CaPt₃Si₂ (space group C2/m, no. 12), (0 0 1) surface plane / r²SCAN / surface energy 1.1 J/m²
TmAgTe₂ (space group P3̄m1, no. 164), (101̄3) surface plane / r²SCAN+rVV10 / surface energy 0.6 J/m²
Ta₂NiSi₂ (space group C2/m, no. 12), dilute Cu solute / r²SCAN / heat of solution of Cu 0.23 eV / heat of solution of Cu at saturation 0.41 eV / change of volume by one atom of Cu 1.4 Å³ / excess of the heat at saturation over that from the element 0.19 eV
TaW (space group Cmmm, no. 65) / r²SCAN / shear modulus 77 GPa / Young's modulus 210 GPa